Al2CaTe4 (100) in P4/nbm, 8.0-Å-thick slab
functional: HSE
calculated min. direct gap: 2.795 eV

AlGaZn2Ca (100) in Imm2, 6.1-Å-thick slab
functional: vdW-DF-cx
remark: doubtful: it includes the strain energy of another functional's geometry
surface formation energy: 1.4 J m-2

Cr2AlC MAX phase in P63/mmc, Ta substituting for Cr, 1 in 16
functional: GGA-PBEsol
density of electronic states g(E) within roughly 0.4 eV on either side of the Fermi level: 0.789 states/eV per atom
spin polarisation near the Fermi level: 2.63 %
cell spin magnetic moment: 3.169 μB
largest single-site spin moment (m_max): 0.486 μB

InCuSrSe3 (010) in P21/m, 10.1-Å-thick slab
functional: HISS+SOC
calculated min. direct gap: 2.342 eV

Al4Cu (0001) in R-3m, 11.1-Å-thick slab
functional: HSE
calculated energy gap: 0.0 eV

Pd3Se4 in R-3m, Te_Se defect (site 1 of 2), substitution level 1/16
functional: TM
remark: doubtful: it includes the strain energy of another functional's geometry
substitutional energy: -0.1 eV

GaZn2Rh (010) in P21/m, 4.1-Å-thick slab
functional: GGA-PBEsol
density of electronic states g(E) within roughly 0.2 eV on either side of the Fermi level: 0.690 states/eV per atom

LiVSi2O6 in C2/c, (110) surface, 12.5 Å film
functional: r²SCAN+D3(BJ)
calculated energy gap: 0.3 eV